Computed values

- cubic SrZrO3 (Pm-3m): HSE06@PBE calculated energy gap 5.24 eV
- HgCl (I4/mmm), -1% biaxial strain in the (100) plane: DFT-LDA E_strain 0.561 meV/atom, mean in-plane stress (negative in compression) -0.354 GPa
- GaSc2N3 (P3m1): DFT-LDA calculated energy gap 2.58 eV
- tetragonal La2ScAlO6 (P4/mmm, No. 123): r²SCAN (remark: without LO-TO splitting) maximum zone-center phonon frequency (no LO-TO splitting) 757 cm^-1